formula, space group, system, method, remark, result
Sc2SnSe4, C2/m, -, r²SCAN, -, directionally averaged hole effective mass (harmonic mean) 0.510 m₀
PbVO2H, P4/mmm, -, SOGGA, not the ground state; doubtful, B0 127 GPa
SrHfP2O8, P-3m1, -, AM05+U, -, directionally averaged hole effective mass (harmonic mean) 2.131 m₀
Pd2Cu3In3, P-62m, on the lattice of Pd2Au3In3, SCAN, -, "near-Fermi-level density of states (DOS, window half-width ≈ 0.2 eV) 0.218 states/eV per atom"
BaZnNiGa, R3m, -, HSE06, -, "near-Fermi-level density of states (DOS, window half-width ≈ 0.2 eV) 0.497 states/eV per atom; avg. Fermi velocity vF 5.558 10⁵ m/s"
Na2HgSnCl6, R3, -, r2SCAN+SOC, -, volume 26.6 Å3/atom
Cu2CdGeTe4, I-42m, at 0.5 GPa, HSE06, -, volume 28.6 Å3/atom
aluminum orthoniobate (AlNbO4), Cmmm, -, PBEsol, -, directionally averaged hole effective mass (harmonic mean) 1.651 m₀; Hill-averaged shear modulus GH 118.7 GPa; Young's modulus E in the Hill approximation 301.9 GPa; Poisson's ratio νH in the Hill approximation 0.272; polycrystalline longitudinal elastic wave velocity vl 8.761 km/s
InGa2AlN2As2, Pm, at 6 GPa, PBEsol+D3(BJ), -, calculated band gap 0.00 eV
Ca2CdTe2S, Immm, on the lattice of Ca2MgTe2S, r²SCAN, -, average nearest-neighbour interatomic distance 2.872 angstrom; average nearest-neighbor distance at the 6-coordinate Cd site 2.997 angstrom
K2SnGeTe4, Fmm2, -, HSE06, without LO-TO splitting, highest Γ-point phonon frequency 235 cm⁻¹
La4Ru4Si3Ge, I4mm, at 1.5 GPa, PBEsol, -, "near-Fermi-level density of states (DOS, window half-width ≈ 0.4 eV) 0.692 states/eV per atom"
sodium yttrium oxide (NaYO2), P63/mmc, -, DD-PBE0+SOC, -, calculated minimum vertical band gap 6.851 eV
Ni5Sn, Cmmm, -, HISS, doubtful: the cell isn't fully relaxed, volume 13.0 Å3/atom
Cs4Au4Se2TeS, Imm2, on the lattice of Rb4Au4Se2TeS, PBEsol, without LO-TO splitting, highest Γ-point phonon frequency 337 cm⁻¹
silicon(IV) oxide (SiO2), I-4, -, PBEsol, -, minimum optical phonon frequency ω_min at the Γ point (imaginary modes negative) 12.17 cm⁻¹
Mg3ZnO4, Cmmm, -1% biaxial strain in the (001) plane, rigid-ion Morse (force field), -, energy relative to the unstrained structure 2.094 meV per atom; mean in-plane stress σ∥ (positive = tensile) -3.615 GPa
Sc2InYN4, Cmmm, -, MS2, -, calculated minimum vertical band gap 1.108 eV
MgCu2GeSe4, I-42m, -, PET-OMat-S (machine-learned potential), -, E_f -0.49 eV per atom
ZrV2S4Se2, P-3m1, -2.25% biaxial strain in the (0001) plane, HISS, -, magnetization M 0.25 μB per atom
MgInAlTe4, I-4, -, HISS+SOC, -, θD from elastic constants 182.6 K
Cd2SSe, I41/amd, -0.75% biaxial strain in the (001) plane, PBEsol, without LO-TO splitting, highest Γ-point phonon frequency 235 cm⁻¹
Ga6P3As2Sb, P3m1, -, LAK, -, calculated minimum vertical band gap 0.170 eV
SrZnInCdGa, C2, -, OFR2, -, volume 23.0 Å3/atom